With RPA@r²SCAN, we obtain for V5Ta [P-62m] a formation enthalpy of 0.3 eV per atom.
With r2SCAN, we obtain for Rb2LiSbF6 [Fm-3m] a formation enthalpy of -2.8 eV per atom.